{"compound": "HgZn2S2Te", "space_group": "P3m1, trigonal", "method": "mBJ", "hole mass (harmonic mean over directions) [m_e]": 0.347}
{"compound": "KGaGeS4", "space_group": "I-4, tetragonal", "method": "vdW-DF2", "hole mass (harmonic mean over directions) [m_e]": 2.294, "shear modulus (Hill average) [GPa]": 12.61, "Young's modulus (Hill average) [GPa]": 31.92, "elastic constant C11 [GPa]": 45.21, "elastic constant C12 [GPa]": 13.50}
{"compound": "K4Li4TeSe3", "space_group": "Pm, monoclinic", "method": "DFT (PBEsol)", "hole mass (harmonic mean over directions) [m_e]": 0.670, "shear modulus (Hill average) [GPa]": 14.78, "Young's modulus (Hill average) [GPa]": 36.56, "highest zone-centre vibration of the computed cell [cm⁻¹]": 327.9, "energy of mixing from KLiTe and KLiSe in the Pnma structure [meV/atom]": 8.705, "Poisson's ratio (Hill average)": 0.237}
{"compound": "NaMg3ZnPAs2", "space_group": "Pmm2, orthorhombic", "method": "DFT-LDA", "remark": "doubtful", "hole mass (harmonic mean over directions) [m_e]": 0.300}
{"compound": "PbCdSe2", "space_group": "P3m1, trigonal", "method": "mTASK", "hole mass (harmonic mean over directions) [m_e]": 0.961}
{"compound": "YScV2O8", "space_group": "I-4m2, tetragonal", "method": "GAM", "hole mass (harmonic mean over directions) [m_e]": 4.131, "energy of mixing from YVO4 and ScVO4 in the I41/amd structure [meV/atom]": 14.21}
{"compound": "FrAgCu2TeSe", "space_group": "Cm", "system": "1 + 1 superlattice", "method": "PBEsol+U+SOC", "hole mass (harmonic mean over directions) [m_e]": 0.608}
{"compound": "MnPtO3", "space_group": "R-3, rhombohedral", "method": "HSE06 hybrid DFT", "remark": "doubtful", "hole mass (harmonic mean over directions) [m_e]": 2.024}